{"compound": "PtRh2", "space_group": "P-3m1", "method": "DFT-HSE06", "computed band gap [eV]": 0.0}